First-principles data

formula & space group & case & method & remark & result \\
\hline
amorphous SiO2 with 4.1 OH per nm² & - & RuO4 adsorbed on a full inhibitor layer of octylphosphonic acid (bound by OctPO3H2 + OH* → PC8H18O3* + H2O; 4.1 per nm²), 1.45 nm² cell & optB88-vdW//r2SCAN+rVV10 & not checked against measurements; one patch of a glass that a learned potential made; the slab has a lower form & ΔE_ads for the molecularly adsorbed state (negative = stable) -0.66 eV \\
pristine surface of amorphous InGaZnO₄ & - & surface Zn atom (bonded to 3 O, and to O of the adsorbate; 1.6 Å below the adsorbate-free surface's top heavy atom) beside intact adsorbed W(CO)6, coverage 0.86 per nm² & HSE06 ΔSCF on r2SCAN+rVV10 geometries & its lab check passed, but had no case like this; one small patch, and a learned potential made the glass; its calibration, in a metal, may not carry over; a bond of the surface opens & BE(Zn 2p3/2) relative to E_vac of the surface prior to adsorption (single-line experimental calibration) 1027.60 eV \\
diamond cubic Si & Fd-3m & Be on Si's site, net spin 0 μB at charge 0 and 1 μB at charge -1 & HISS & the spin is unsure; a lower electronic state was found; such values missed their lab check & photoluminescence linewidth at 0 K for recombination of a conduction-band electron with the defect in charge state 0 0.20 eV \\
Ir(111) surface, no adsorbates or surface termination groups & - & reaction Hf(NMe2)4 → Hf(NMe2)3* + NMe2* (dissociative adsorption), 1.02 nm² cell & RPBE//r2SCAN+rVV10 & r2SCAN+rVV10 missed its lab check on barriers; a higher saddle may lie on the way; crowded by its periodic images; the saddle covers only a later part of the step & activation energy from the adsorbed state 0.97 eV; apparent activation energy (TS relative to the separated reactants) 0.91 eV; reverse barrier height Eb,rev 0.24 eV \\
Ti(OMe)4 adsorbed on bare Mo(110) & - & coverage 0.89 per nm², intact & rev-vdW-DF2 & - & shortest Ti(adsorbate)-Mo(surface) bond length 2.65 angstrom \\
single Ru-for-Ir substitution 0.8 Å under the terminating Si plane of IrSi(011) & - & axes b < a < c & rev-vdW-DF2 & - & h_Ru above the clean-surface top atomic plane -0.99 angstrom; distance of Ru from the ideal lattice position 0.16 angstrom; minimum Ru–Si interatomic distance 2.38 angstrom; minimum Ru–Ir interatomic distance 2.82 angstrom; Bader charge of the ruthenium atom -0.61 e; largest host-lattice atomic displacement u_max 0.07 angstrom \\
Cl transfer from ScCp2Cl* to AlI₂* to form ScCp2* and AlClI₂* on Al/Sc-terminated Al₃Sc(111) & - & - & rev-vdW-DF2 & - & Sc-Cl bond length in the transition state (breaking bond) 4.57 angstrom; Cl-Al separation at the saddle point for the nascent bond 3.03 angstrom; imaginary frequency of the transition state (magnitude, rigid slab) 66 1/cm; net Bader charge of the adsorbate at the transition state -0.77 e; ZPVE correction to the forward barrier height -0.04 eV \\
intermediate of the gas-phase silylation Pt(MeCp)(CH3)3 + SiH2Cl2 → Pt(SiHCl2)(MeCp)(CH3)2 + CH4 & - & singlet, whose only reacting bonds are the old Pt-C and the new Pt-Si & ωB97M-V//ωB97X-D3(BJ) & not checked against measurements & H − H(separated reactants) at 298 K 106.0 kJ/mol \\
Cl-covered Si(001)-2×1, with one C atom just under the site & - & reaction SiCl2(g) + Cl* → SiCl3* (insertion in a surface bond) at a surface Si atom, 2.36 nm² cell & r2SCAN+rVV10 & - & change in activation energy on including ZPE, with the adsorbed state as the initial state 0.01 eV; zero-point correction to ETS, with the separated reactants as the zero of energy 0.02 eV; ZPE correction to the adsorption energy of the unreacted adsorbed state 0.01 eV; change in zero-point energy from the separated reactants to the product 0.06 eV \\
Ru3 cluster adsorbed on clean alpha-MoO₃(010) & - & lowest form found, unreacted with the surface & DFT-PBEsol & the same calculation in r2SCAN+rVV10 missed its lab check & per-atom dissociation energy of the supported cluster into isolated adatoms 0.81 eV; E/atom above the bulk metal 2.19 eV; binding energy per atom relative to free atoms (positive = bound) 5.58 eV \\
adsorbate-free Ru (0001) facet & - & C atom (in C2H6Ga; bonded to 3 H and Ga; one of 2 alike) of the adsorbed product of the step GaMe3 → GaMe2* + Me*, coverage 0.99 per nm² & RPBE ΔSCF on r2SCAN+rVV10 geometries & its lab check passed, but had no case like this; the product may have lower forms & C 1s core-electron binding energy (CEBE) from EF on a scale anchored to one measured line 283.12 eV \\
the gas-phase dissociation PCl → P + Cl & - & - & r2SCAN-D4//ωB97X-D3(BJ) & not checked against measurements & D_0 3.51 eV \\
Σ3 (112)[11̄0] symmetric tilt CSL boundary in CsCl-type RhAl with Al substituted by Si & - & substituting on the most compressed Al site, one solute atom per 0.87 nm² & DFT-r2SCAN & not checked against measurements & E_seg relative to a substitutional site in bulk RhAl (negative if bound) -0.23 eV \\
bare TiN(100) & - & MoO2Cl2 adsorbed on a full inhibitor layer of aniline (bound by aniline → C6H6N* + ½ H2; 4.5 per nm²), 1.78 nm² cell & r2SCAN+rVV10 & it binds more strongly between the inhibitors; its electronic state is in doubt & closest O···H contact, O of the molecule to H of an inhibitor 2.52 angstrom; Mo height of the precursor above the pristine layer's top heavy atom 3.2 angstrom; sum of the Bader net atomic charges over the adsorbed molecule -0.28 e \\
tetragonal polymorph of Hf₀.₅Zr₀.₅O₂ (P42/nmc) with 6.25% of its cation sites taken by Al and 6.25% by Ta & - & stress-free, one quasi-random Hf14Zr14Al2Ta2O64 cell & DFT-PBEsol & not checked against measurements; the tetragonal cell is distorted, and is tetragonal only on average & direction-averaged optical permittivity 5.19 \\
bare (110) face of tantalum & - & aniline adsorbed, 1.23 nm² cell & transition-state theory on rev-vdW-DF2//r2SCAN+rVV10 & this method missed its lab check on desorption & molecular desorption activation energy from the local Arrhenius slope at 250 °C 3.20 eV; log10 of the molecular desorption rate constant in s⁻¹ at 150 °C -18.7; log10 of the molecular desorption rate constant in s⁻¹ at 250 °C -11.4; log10 of the molecular desorption rate constant in s⁻¹ at 350 °C -6.5; log10 of the molecular desorption rate constant in s⁻¹ at 450 °C -2.9 \\